Calculated properties

optB88-vdW gives a neutral tellurium vacancy (VTe) (next to 3 Bi) in a sheet of GeBiSbTe4 (28-site supercell) (remark: doubtful) an E_vac − E_VBM of 4.93 eV.